| Formula | System | Method | Remark | Result |
|---|---|---|---|---|
| hydroxylated anatase TiO2(001), with 4.7 terminal OH per nm² | surface Ti atom (bonded to 6 O; 1.5 Å below the adsorbate-free surface's top heavy atom; Ti-O 1.81 to 2.16 Å) beside intact adsorbed ZrCl4, coverage 0.78 per nm² | r2SCAN ΔSCF on r2SCAN+rVV10 geometries | its lab check passed, but had no case like this; the real surface's full reconstruction is left out; its calibration, in a metal, may not carry over; less sure, as electrons probably drifted into a level that the hole pulls down; less sure for a transition metal in a compound | core-level Ti 2p3/2 binding energy (from the vacuum level of the adsorbate-free surface, calibrated to one measured line) 463.22 eV |
| bare TiN(100) | surface Ti atom (bonded to 5 N, and to C of the adsorbate; 0.1 Å above the adsorbate-free surface's top heavy atom; one of 2 alike) beside the adsorbed product of the step ZnEt* → Zn* + Et* (earlier: ZnEt2 dissociates at its bond to Et), coverage 0.86 per nm² | RPBE ΔSCF on r2SCAN+rVV10 geometries | its lab check passed, but had no case like this; its calibration, in a metal, may not carry over; the product may have lower forms | core-level Ti 2p3/2 binding energy (from the Fermi level, calibrated to one measured line) 455.04 eV |
| clean Ti(0001) | surface Ti atom (bonded to H and 9 Ti; 0.1 Å below the adsorbate-free surface's top heavy atom; one of 2 alike) beside reacted SiMe3Cl (split into C3H7Si (on Ti), 2 × H (on Ti) and Cl (on Ti)), surface concentration Γ = 0.84 nm⁻² | RPBE ΔSCF on r2SCAN+rVV10 geometries | its lab check passed, but had no case like this; other products may be lower | core-level Ti 2p3/2 binding energy (from the Fermi level, calibrated to one measured line) 453.61 eV; core-level Ti 2p3/2 binding-energy shift (relative to the substrate's own line) -0.13 eV |